Computed values

Formula	Symmetry	Case	Theory	Result
Pb3Be2S5	R3m	-	r²SCAN+rVV10	crystallographic density Dx 6.036 g cm⁻³; mean nearest-neighbour distance 2.381 angstrom; a 3.794 angstrom; lattice constant c 52.96 angstrom; Be-site bond length averaged over the 4 nearest neighbours 2.230 angstrom
C22H25Br2NO2S2Ge	P-1	-	rVV10	crystallographic density Dx 1.755 g cm⁻³; mean nearest-neighbour distance 1.220 angstrom; a 8.943 angstrom; b 9.107 angstrom; lattice constant c 15.74 angstrom; Ge-site bond length averaged over the 4 nearest neighbours 1.969 angstrom
A15 V3Ir	Pm-3n	-2.4% biaxial strain in the (110) plane	r²SCAN	crystallographic density Dx 10.91 g cm⁻³; mean nearest-neighbour distance 2.418 angstrom; minimum distance from V to its nearest neighbors 2.324 angstrom; distance from V to its farthest first-shell neighbor 2.949 angstrom; strain perpendicular to the (110) plane 2.065 %
FeCo3	P63/mmc	-	r²SCAN	crystallographic density Dx 8.715 g cm⁻³; mean nearest-neighbour distance 2.465 angstrom; a 4.939 angstrom; lattice constant c 4.196 angstrom; Fe-site bond length averaged over the 12 nearest neighbours 2.504 angstrom